Simulation summary

amorphous indium gallium zinc oxide with an atomic ratio of In:Ga:Zn = 3:2:1, O atom (bonded to 2 In and 2 Zn; to 3 In and 2 Zn without the defect; 3.05 Å from the defect) at an O vacancy (charge +2; the missing O was bonded to 3 In and 1 Zn; nearest metals In at 2.3 Å, In at 2.3 Å, Zn at 2.5 Å, In at 2.5 Å and Ga at 3.4 Å)
functional: r2SCAN
remark: not checked against measurements; a learned potential made the glass; includes a lasting rearrangement of the glass; without the cell's charged background, about 0.2 eV higher per unit of positive charge; with the core hole its sign may differ
O 1s binding energy shift in the initial-state approximation, relative to the O mean in the pristine film: -0.66 eV
defect-induced initial-state shift in the O 1s binding energy of the same atom: -0.23 eV